GaN (space group #186), nitrogen recoil atom, wurtzite lattice, 4 Ga nearest neighbours, simulation cell of 192 atoms at 0 K, initial velocity at roughly 3° to [11-20] and 38° to the direction towards a bonded neighbour, along a line passing 0.2 Å from the N atom 3.2 Å in front, a single 15.7 eV recoil event | PBEsol on r2SCAN geometries (remark: not checked against measurements) | potential energy over the perfect crystal's (at the trajectory's highest frame): 12.20 eV